- Ag1 Cu6 Ni1 (space group Pmm2), under biaxial strain of +2% in the (010) plane: DFT-HSE06 density of states within about 0.2 eV of the Fermi level 0.282 states/eV per atom, energy relative to the unstrained cell 7.447 meV/atom, mean in-plane stress, positive in tension 4.354 GPa
- TiNbCo5Ni (space group Pmm2), on the lattice of TiNbCo5Al: DFT-r2SCAN (remark: doubtful: the cells may be in different spin or electronic states, so their differences needn't come from the stated change) density of states within about 0.2 eV of the Fermi level 0.449 states/eV per atom
- Ga4 Ti3 (space group Immm), +2% [100] uniaxial strain: DFT-r2SCAN density of states within about 0.2 eV of the Fermi level 0.501 states/eV per atom, energy relative to the unstrained cell 1.979 meV/atom, uniaxial stress, positive in tension 2.328 GPa
- Ru2Al3 (space group I4/mmm), -1.5% biaxial strain in the (001) plane, other dimensions held: DFT-PBEsol density of states within about 0.2 eV of the Fermi level 0.277 states/eV per atom, energy relative to the unstrained cell 9.543 meV/atom, mean in-plane stress, positive in tension -7.619 GPa
- Fe1 Ni2 Rh5 (space group I4/mmm): DFT-r2SCAN density of states within about 0.2 eV of the Fermi level 1.021 states/eV per atom, spin polarisation near the Fermi level -17.39 %, largest spin moment on one atom 3.316 μB
- Mg5 Pt3 (space group Cmmm): DFT-PBEsol density of states within about 0.2 eV of the Fermi level 0.307 states/eV per atom
- Co3 Ni3 W2 (space group R32): SCAN density of states within about 0.2 eV of the Fermi level 0.631 states/eV per atom
- ordered Sc0.25In0.25Ga0.5N (space group P4/mmm): WC density of states within about 0.2 eV of the Fermi level 0.092 states/eV per atom
- Nb3W3Ga2 (space group R32), +1.5% biaxial strain in the (11-20) plane: DFT (LDA) density of states within about 0.2 eV of the Fermi level 1.017 states/eV per atom
- yttrium orthoferrite (space group R-3c): DFT-r2SCAN density of states within about 0.2 eV of the Fermi level 0.134 states/eV per atom, spin polarisation near the Fermi level -12.07 %, largest spin moment on one atom 4.148 μB
- Ga1 Pd1 (space group Pm-3m): DFT-r2SCAN density of states within about 0.2 eV of the Fermi level 0.325 states/eV per atom, mean Fermi velocity 9.217 10⁵ m/s, shear modulus (Hill average) 29.12 GPa, Young's modulus (Hill average) 82.18 GPa, elastic constant C11 174.2 GPa, elastic constant C12 143.4 GPa
- Cu6 Pd2 Pt1 (space group C2/m): DFT-PBEsol density of states within about 0.2 eV of the Fermi level 0.333 states/eV per atom
- Nb6 Ta1 (space group I4/mmm), under biaxial strain of +1.6% in the (001) plane: SG4 density of states within about 0.2 eV of the Fermi level 1.571 states/eV per atom
- Nb5CN4 (space group R-3m), at 15 GPa: DFT (LDA) density of states within about 0.2 eV of the Fermi level 0.409 states/eV per atom
- nickel monosilicide (space group Pmmn): DFT (LDA) density of states within about 0.2 eV of the Fermi level 0.277 states/eV per atom, mean Fermi velocity 5.922 10⁵ m/s
- N3 Nb1 Ti1 V1 (space group P3m1), keeping the TiVCrN3 lattice: SCAN density of states within about 0.2 eV of the Fermi level 0.538 states/eV per atom
- RuPd5 (space group C2/m), +1.6% uniaxial strain along [100], other dimensions held: DFT-PBEsol density of states within about 0.2 eV of the Fermi level 1.641 states/eV per atom, energy relative to the unstrained cell 3.909 meV/atom, uniaxial stress, positive in tension 5.347 GPa
- Co3 Pt2 Si4 (space group P3m1): DFT-HSE06 density of states within about 0.2 eV of the Fermi level 0.409 states/eV per atom
- La2 O2 Sc1 (space group I4/mmm): DFT-r2SCAN density of states within about 0.2 eV of the Fermi level 1.417 states/eV per atom
- Ti3Sn5 (space group Pmmm): DFT-r2SCAN density of states within about 0.2 eV of the Fermi level 0.572 states/eV per atom
- Sn2 Te3 (space group R-3m): optB88-vdW density of states within about 0.2 eV of the Fermi level 0.499 states/eV per atom
- V2MoS6 (space group P-6m2): MS-B86bl density of states within about 0.2 eV of the Fermi level 0.142 states/eV per atom, spin polarisation near the Fermi level -72.22 %, largest spin moment on one atom 0.994 μB
- N1 Ti2 Zn1 (space group R-3m), +2.4% uniaxial deformation along [1-100], cell otherwise fixed: DFT-r2SCAN density of states within about 0.2 eV of the Fermi level 0.581 states/eV per atom, mean Fermi velocity 3.098 10⁵ m/s, energy relative to the unstrained cell 6.455 meV/atom, uniaxial stress, positive in tension 6.702 GPa
- Al3 Au2 Hf3 Ir1 (space group P-62m), under an applied pressure of 12 GPa: DFT-r2SCAN density of states within about 0.2 eV of the Fermi level 0.407 states/eV per atom